Computed values

We ran ωB97M(2)//PBE0-D3(BJ) on the gas-phase reaction Al(N(CH3)2)F2 → Al(CH3N)F2 + CH3 (remark: not checked against measurements) and found that its enthalpy change for the reaction at 298 K is 382.0 kJ mol⁻¹.

We ran CCSD(T)//ωB97X-D3(BJ) on the gas-phase ion-pair formation e⁻ + CH2SiMe3 → CH3Si(CH)(CH3)2⁺ (rearranged) + H⁻ + e⁻ (parent molecule: trimethylsilylmethyl radical) (remark: not checked against measurements) and found that its thermodynamic threshold (T = 0 K) is 9.54 eV.

When a free pair of neutral neon and phosphorus atoms (lowest-energy electronic solution found, classical scattering integral over the repulsive part of the pair potential, energy as ECM) is calculated with scalar-relativistic r2SCAN (remark: not checked against measurements), the diffusion cross section at 100 eV is 2.21 Å², the diffusion cross section at 300 eV is 1.29 Å², the diffusion cross section at 1000 eV is 0.547 Å² and the diffusion cross section at 3000 eV is 0.217 Å².

When Cl_O in a-InGaZnO4 (cooling rate 270 K/ps) (original local environment of the O site: 1 Ga at 1.87 Å, 2 Zn at 2.03 and 2.05 Å, 1 In at 2.26 Å) is calculated with HISS (remark: a learned potential made the glass; not checked against measurements; one site in one model; includes a lasting rearrangement of the glass), the charge-state transition level (+1/-1) under the CBM is -0.03 eV.

We ran transition-state theory on optB88-vdW//r2SCAN+rVV10 on the reaction [C4H7O2]* + HfCl4 → Cl* + [C4H7O2]HfCl3* at a full inhibitor layer of butanoic acid (bound by nPrCOOH → C4H7O2* + ½ H2; 6.3 per nm²), less one molecule per cell, on bare Ru(0001) (1.57 nm² cell, gas at 10 Pa) (remark: not checked against measurements; from a constrained structure, not a true saddle; the product can fall back, so it assumes a further step that takes 1 s; the top may be a constrained point on the way into the layer; with estimated vibrations) and found that its log10(r_net / s⁻¹) per site at 150 °C, competing reactions neglected is -17.3, its log10(r_net / s⁻¹) per site at 250 °C, competing reactions neglected is -16.0 and its log10(r_net / s⁻¹) per site at 350 °C, competing reactions neglected is -15.5.

When tetragonal (P42/nmc) Hf0.5Zr0.5O2 with Sb on 18.8% of the cation sites and compensating vacancies on 4.69% of the O sites (stress-free, one quasi-random Hf13Zr13Sb6O61 cell) is calculated with r2SCAN+rVV10 (remark: the tetragonal cell is distorted, and is tetragonal only on average), the effective coordination number of O is 3.2 and the average bond length of O is 2.136 angstrom.

We ran DFT (r2SCAN) on an O atom (bonded to 1 Ga and 2 Zn; 3.42 Å from the defect) at interstitial H (charge +1; as a hydroxyl; nearest metals Zn at 2.5 Å, Zn at 2.7 Å, Zn at 2.8 Å, Ga at 2.8 Å and Ga at 3.1 Å) in amorphous gallium zinc oxide with an atomic Ga:Zn ratio of 1:2 (remark: such values missed their lab check; a learned potential made the glass; includes a lasting rearrangement of the glass) and found that its ¹⁷O QCC (C_Q) is 5.15 MHz and its quadrupole asymmetry parameter η is 0.02.

When RuO4 adsorbed on model SiOCH: methylated a-SiO2, 2.8 Si-CH3 nm⁻², 1.4 OH nm⁻² (1.45 nm² of surface per supercell) is calculated with r2SCAN+rVV10 (remark: not checked against measurements; a lower, reacted state exists; one patch of a glass that a learned potential made; the slab may have a lower form), the adsorption energy of the intact molecule, negative when bound is -0.60 eV.

We ran PBEsol ΔSCF on r2SCAN+rVV10 geometries on a surface O atom (bonded to 2 H and Hf; donating an H bond to O; 1.0 Å below the adsorbate-free surface's top heavy atom) beside reacted HF (split into F (on Hf) and H (on O)) on a-HfO2 with OH coverage of 6.7 nm⁻² (adsorbed at a surface density of 0.84 × 10¹⁴ per cm²) (remark: its lab check passed, but had no case like this; one small patch, and a learned potential made the glass; other products may be lower) and found that its O 1s BE (vs. E_vac of the adsorbate-free surface, one-point calibration to experiment) is 538.08 eV and its binding energy offset of the oxygen 1s photoemission peak from the substrate's own peak is 3.57 eV.

When a stack of HfO2/SiO2 on Si0.75Ge0.25(001) strained to Si (interface 4, the lower (001) face of Si0.75Ge0.25 against SiO2) is calculated with DFT (r2SCAN) (remark: one small model of the interface; the alloy is an ordered stand-in; the same calculation in HSE06 missed its lab check), the valence band offset, E_VBM(Si0.75Ge0.25) − E_VBM(a-SiO2) is 3.46 eV and the conduction band offset, EC(a-SiO2) − EC(Si0.75Ge0.25) is 2.33 eV.

When the product complex of the gas-phase ligand exchange Ru(Me-amd)2(CO)2 + Al(CH3)3 → Ru(Me-amd)(CH3)(CO)2 + Al(Me-amd)(CH3)2 (singlet; Me-amd: N,N'-dimethylacetamidinate) is calculated with PBE0-D3(BJ)//ωB97X-D3(BJ) (remark: not checked against measurements), the enthalpy relative to the separated reactants at 298 K is -175.6 kJ mol⁻¹.

We ran collision theory for hard spheres 5 Å across on the gas-phase oxidative addition Ir(MeCp) + SiH4 → IrH(MeCp)(SiH3) (remark: not checked against measurements; no saddle was found, and the real rate may be far lower; needs a change of spin, so may be far slower; may be far slower at low pressure) and found that its log10 of the upper-bound rate coefficient in cm³/(molecule·s) at the high-pressure limit (HPL) for the singlet route at 100 °C is -9.4, its log10 of the upper-bound rate coefficient in cm³/(molecule·s) at the high-pressure limit (HPL) for the singlet route at 200 °C is -9.3, its log10 of the upper-bound rate coefficient in cm³/(molecule·s) at the high-pressure limit (HPL) for the singlet route at 300 °C is -9.3 and its log10 of the upper-bound rate coefficient in cm³/(molecule·s) at the high-pressure limit (HPL) for the singlet route at 400 °C is -9.3.

When a-In-Ga-O (In:Ga = 3:1) containing an O_i defect (charge -1, with O bonded to Ga at 1.91 Å, Ga at 2.07 Å, Ga at 2.11 Å, In at 2.55 Å) is calculated with DFT (r2SCAN) (remark: a learned potential made the glass), the AIM charge q(O) of that atom is -1.15 e.

When a Si atom (bonded to 4 O at 1.58 to 1.62 Å; 6.0 Å from the defect's centre; 3.4 Å into the amorphous SiO2 from the interface) at interstitial O (charge 0; 6.2 Å into the amorphous SiO2 from the interface) in a stack of orthorhombic HfO2(100)/amorphous SiO2 stack is calculated with HSE06 ΔSCF (remark: atoms' shifts narrowly missed their lab check; one small model of the interface; the frozen core made Si's shifts 12% too large in test molecules), the Si 2p core-level shift (CLS) referenced to the same atom in the defect-free cell is 0.00 eV.

We ran r2SCAN with semicore states on the 18 In atoms in amorphous indium zinc oxide with an atomic In:Zn ratio of 1:3 (pristine, quenched model 2) (remark: such values missed their lab check, which had only other elements; a learned potential made the glass) and found that its mean abs(C_Q) of In-115 over all sites is 209 MHz, its mean absolute ¹¹⁵In C_Q of the 10 InO5 sites is 234 MHz and its mean absolute ¹¹⁵In C_Q of the 8 InO6 sites is 178 MHz.

When tetragonal P42/nmc HfO2 with Fe substituting 6.25% of the cation sites and charge-compensating vacancies on 1.56% of the O sites (zero stress, one Hf30Fe2O63 special quasirandom structure (SQS)) is calculated with DFT (r2SCAN) (remark: the same calculation in r2SCAN+rVV10 missed its lab check; the tetragonal cell is distorted, and is tetragonal only on average), the direction-averaged clamped-strain static permittivity is 31.6, the lowest principal low-frequency permittivity at constant strain, electronic plus ionic is 19.7, the intermediate principal value of the clamped static dielectric tensor is 30.2 and the maximum principal static dielectric constant, strain-clamped is 44.9.

We ran transition-state theory on optB88-vdW//r2SCAN+rVV10 on the reaction MoO2Cl2 → MoO2Cl* + Cl* at a full inhibitor layer of ethanethiol (bound by EtSH → C2H5S* + ½ H2; 5.9 per nm²) on pristine Mo(110) (lateral cell area 1.54 nm², under 10 Pa of gas) (remark: not checked against measurements; from a constrained structure, not a true saddle; the adsorbed precursor is ionized, so this holds only at about one per cell; the product can fall back, so it assumes a further step that takes 1 s; the top may be a constrained point on the way into the layer; with estimated vibrations) and found that its log10(r_net / s⁻¹) per site at 250 °C, competing reactions neglected is -1.4, its log10(r_net / s⁻¹) per site at 400 °C, competing reactions neglected is -1.2 and its log10(r_net / s⁻¹) per site at 550 °C, competing reactions neglected is -2.6.

When a free pair of neutral copper and tungsten atoms (lowest electronic state found, unrestricted calculation) is calculated with scalar-relativistic PBE0 (remark: unlike r2SCAN's), the Nα − Nβ at R = 0.5 Å is 1.

We ran rev-vdW-DF2 with HSE06 band edges on Y on Ge's site in diamond-cubic Ge (Fd-3m) (with the pure elements as reservoirs) (remark: an unsure finite-size correction; not checked against measurements) and found that its formation energy for EF in the middle of the band gap is 0.74 eV and its defect charge state q (EF at midgap) is -1 e.

We ran TASK on an O vacancy near the interface of amorphous SiO2 on amorphous InGaZnO4 (model 2) (5.2 Å into the amorphous InGaZnO4 from interface 1, at a site bonded to 1 Ga + 1 In + 2 Zn) (remark: one site in one model; a metastable level in HSE06; not converged with the cell's size; the same calculation in HSE06 missed its lab check) and found that its +1/0 trap level above the valence band edge of amorphous InGaZnO4 is 1.25 eV.

We ran r2SCAN+rVV10 on the reaction [C5H5N]* + Mo(CO)6 → [C5H5N]Mo(CO)5* + CO at a full inhibitor layer of pyridine (bound by pyridine → pyridine*; 0.9 per nm²) on amorphous Al2O3 with 7.2×10¹⁴ OH/cm² (1.11 nm² of surface per supercell) (remark: not checked against measurements; from a constrained structure, not a true saddle; one patch of a glass that a learned potential made; the slab has a lower form) and found that its TS energy relative to separated reactants is 1.40 eV and its barrier height measured from the adsorbed state is 2.29 eV.

We ran DFT (r2SCAN) on antipolar orthorhombic Pbca ZrO2 with cation fractions of 12.5% gallium and 12.5% niobium (zero stress, one Zr24Ga4Nb4O64 special quasirandom structure (SQS)) (remark: not checked against measurements) and found that its energy relative to the monoclinic phase is 76.7 meV per formula unit.

When the gas-phase reaction Ru(C6H6) + Si(NH2)4 → RuH(NHSi(NH2)3)(C6H6) (second reactant: a molecular model of an amino group; surface modeled: silicon nitride) is calculated with PBE0-D3(BJ)//ωB97X-D3(BJ) (ωB97X-V for some structures) (remark: not checked against measurements; another of the model's groups binds in the highest saddle, which may lie too low), the enthalpy barrier at 298 K with respect to the free reactants on the triplet potential energy surface is 1.7 kJ mol⁻¹.

When aqueous In-O scission with HCl as the etching species (In(OH)2(H2O)-OIn(OH)2(H2O) cluster for In2O3) (explicit solvation by 3 extra waters, 1 molar etchant in preassociated form, bond from metal to entering group formed first) is calculated with PBE0-D3(BJ)/SMD//B3LYP-D4 (remark: this method missed its lab check; the change with temperature is unreliable; the metal has fewer neighbors than in many solids, so may react far more easily than its film; the metal may hold too few waters; ωB97M-V's barriers on metals are below measured ones; forms with a further bridge, which can be much lower, were left out), the base-10 logarithm of the per-bond Eyring rate in s⁻¹ at 80 °C and a pre-associated etchant concentration of 1 mol L⁻¹ is 8.5.

When the gas-phase oxidative-addition pathway from Ni(CO)3 + CH4 to NiH(CH3)(CO)3 is calculated with CCSD(T)//ωB97X-D3(BJ) (remark: the same calculation in ωB97M-V missed its lab check on transition metals' reaction enthalpies; a large T1 diagnostic; a species has a lower, rearranged form; the path may end in a higher isomer of the product), the molar reaction enthalpy ΔrH at T = 298 K is 113.4 kJ mol⁻¹.

We ran RPBE at r2SCAN's lattice on the complex formed by Al on a lattice site and H in an interstitial position in C (Fd-3m, No. 227) (charge 0, Cs symmetry, local vibrational mode: the highest of 2, an asymmetric C-H-Al stretch) and found that its vibrational frequency in the harmonic approximation is 2663 cm-1.

We ran RPBE//rev-vdW-DF2 on the surface reaction between IrF6* and BH2* giving IrF5* and BH2F* on iridium (211) (remark: this method puts whole depositions too far uphill; a bond is so stretched that an adsorbate may be little more than its pieces) and found that its energy change of the surface reaction, each species adsorbed on its own is -1.05 eV.

We ran rev-vdW-DF2 on the fragmentation of adsorbed SiH4 into adsorbed SiH3 and one hydrogen adatom on the Si-terminated (111) face of C54 TiSi2 precovered with titanium at an areal density of 17.6 atoms/nm² (slab area 1.36 × 10⁻¹⁴ cm² per cell) (remark: this method missed its lab check on clean surfaces' barriers; the program warned about an electronic state; the saddle is mainly another motion than the bond's breaking) and found that its ETS − E(gas-phase reactant) is -0.46 eV.

When CF3COOH/a-Si3N4 (4.3 NH2 nm⁻², 4.3 NH nm⁻²) (coverage 0.86 per nm², reacted: split into C2O2F3 (on Si) and H (on N), 1 O-H bond opened) is calculated with r2SCAN+rVV10 (remark: not checked against measurements; one small patch, and a learned potential made the glass; the surface is metastable, as it has a lower form; other products may be lower), the reactive chemisorption energy, gas-phase reference (negative = exothermic) is -2.60 eV.

We ran DFT (PBEsol) on Al-for-Zr substitution in a monoclinic ZrO2(010) stack with TiN(001) electrodes on both sides (2.4 Å from the outermost atomic plane of the electrode at interface 1, coordinated by 1 N and 6 O, 9.2×10¹³ cm⁻²) (remark: one site in one model; the oxide holds a little charge at the Fermi level; only its sign was checked against measurements) and found that its change in electron barrier height, ΔΦB,n (positive = higher EWF) is 0.11 eV.

We ran DD-RSH-CAM on K in an interstitial position in zircon-type ZrSiO4 (remark: a lower state may be missing; the carriers may be the host's own; a further charge may be stable; this method missed its lab check) and found that its highest thermodynamically stable charge state is 1 e and its lowest value of q among the stable charge states is 0.00 e.

When 4L-MoSe2 (AbA BcB AbA BaB) (stacking sequence read from the bottom up, capital letters denote anions) is calculated with DFT (LDA) (remark: not checked against measurements), the ⟨φ⟩_2 − ⟨φ⟩_1 (layer averages of the electrostatic potential at the atoms, numbered from the lowest layer) is -49.7 mV, the ⟨φ⟩_3 − ⟨φ⟩_2 (layer averages of the electrostatic potential at the atoms, numbered from the lowest layer) is 62.5 mV and the ⟨φ⟩_4 − ⟨φ⟩_3 (layer averages of the electrostatic potential at the atoms, numbered from the lowest layer) is -12.7 mV.